Q: What does r²SCAN+rVV10 give for the Co_3 cluster on NH2/H-terminated Si(100)-(2×1) (one NH2 and one H per dimer, all NH2 on the same side of the dimer row) (putative ground state, reactive adsorption included) (remark: this method missed its lab check; an atom lies within the surface; may include a change of the surface itself; it reacts with the surface, and a lower structure may well be missing)?
A: The energy gain per atom on clustering of isolated adatoms (positive if clustering is favorable) is 0.07 eV.

Task: estimate the r²SCAN+rVV10 result for Al_4 on TiN(111) with the next N plane completely substituted by O (lowest-energy structure found, unreacted with the surface) (remark: this method missed its lab check; a larger cell may hold a lower, longer shape; an idealized termination).
Answer: energy gain per atom on clustering of isolated adatoms (positive if clustering is favorable) -0.14 eV, binding energy of one atom to the rest of the adsorbed cluster, relative to an isolated adatom (positive if bound) 0.22 eV, E_form per atom (vs. bulk metal) 0.14 eV, per-atom atomisation energy of the adsorbed cluster into gas-phase atoms, leaving the clean slab 3.60 eV and binding energy relative to separate adsorbed clusters of 2 and 2 atoms (positive if bound) 0.26 eV